Simulation summary

At the GGA-PBEsol level, the band of the bend of NH bonded to C and Hf (mixed with the rock of CH3 bonded to N; the higher in wavenumber of 2 such; one mode per cell) at the reacting site after the step O-HfCl3* + MeNH2 → O-HfCl2(NHMe)* + HCl (earlier: HfCl4 binds at O-H and loses Cl as HCl) on α-cristobalite SiO₂(101) with a single-silanol density of 4.9 nm⁻² (1.6 nm² surface cell) (remark: such values missed their lab check in r2SCAN+rVV10; another conformer than in r2SCAN+rVV10; the product may have lower forms) shows a harmonic normal-mode frequency of 1297 cm⁻¹.